Simulation summary

r²SCAN run on CdGeO3 ilmenite (space group R-3), at 600 K finished: 3rd-order/2nd-order force ratio in percent for thermal displacements with classical statistics = 19, % of heat-carrying phonon scattering from 4ph processes = 13, coherence contribution to lattice thermal conductivity in percent = 12
r²SCAN+rVV10 run on InS (space group P63/mmc), at 600 K finished: 3rd-order/2nd-order force ratio in percent for thermal displacements with classical statistics = 26, % of heat-carrying phonon scattering from 4ph processes = 24, coherence contribution to lattice thermal conductivity in percent = 2
r²SCAN run on AlZnBS4 (space group I-4), at 300 K finished: 3rd-order/2nd-order force ratio in percent for thermal displacements with classical statistics = 15, % of heat-carrying phonon scattering from 4ph processes = 5, coherence contribution to lattice thermal conductivity in percent = 1
r²SCAN+rVV10 run on Al2MgSe4 (space group R-3m), at 300 K finished: 3rd-order/2nd-order force ratio in percent for thermal displacements with classical statistics = 18, % of heat-carrying phonon scattering from 4ph processes = 9, coherence contribution to lattice thermal conductivity in percent = 1
r²SCAN run on Be3ZnO4 (space group I-42m), at 300 K finished: 3rd-order/2nd-order force ratio in percent for thermal displacements with classical statistics = 14, % of heat-carrying phonon scattering from 4ph processes = 3, coherence contribution to lattice thermal conductivity in percent = 1
r²SCAN run on wolframite-type gallium tantalate, at 300 K finished: 3rd-order/2nd-order force ratio in percent for thermal displacements with classical statistics = 13, % of heat-carrying phonon scattering from 4ph processes = 4, coherence contribution to lattice thermal conductivity in percent = 5
r²SCAN run on HfScAgS4 (space group Imma), at 600 K finished: 3rd-order/2nd-order force ratio in percent for thermal displacements with classical statistics = 28, % of heat-carrying phonon scattering from 4ph processes = 16, coherence contribution to lattice thermal conductivity in percent = 19
r²SCAN run on strontium metavanadate (SrV2O6) (space group Pnma), at 600 K finished: 3rd-order/2nd-order force ratio in percent for thermal displacements with classical statistics = 22, % of heat-carrying phonon scattering from 4ph processes = 14, coherence contribution to lattice thermal conductivity in percent = 29
r²SCAN+rVV10 run on Ga4MnZnSe8 (space group C2), at 300 K finished: 3rd-order/2nd-order force ratio in percent for thermal displacements with classical statistics = 19, % of heat-carrying phonon scattering from 4ph processes = 9, coherence contribution to lattice thermal conductivity in percent = 2
r²SCAN+rVV10 run on AgBaSb (space group P63/mmc), at 300 K finished: 3rd-order/2nd-order force ratio in percent for thermal displacements with classical statistics = 22, % of heat-carrying phonon scattering from 4ph processes = 11, coherence contribution to lattice thermal conductivity in percent = 2
r²SCAN+U run on chromium antimonate (CrSbO4) (space group Cmmm), at 300 K finished: 3rd-order/2nd-order force ratio in percent for thermal displacements with classical statistics = 13, % of heat-carrying phonon scattering from 4ph processes = 4, coherence contribution to lattice thermal conductivity in percent = 0.00
r²SCAN+rVV10 run on BaSb2O4 (space group C2/m), at 300 K finished: 3rd-order/2nd-order force ratio in percent for thermal displacements with classical statistics = 16, % of heat-carrying phonon scattering from 4ph processes = 9, coherence contribution to lattice thermal conductivity in percent = 12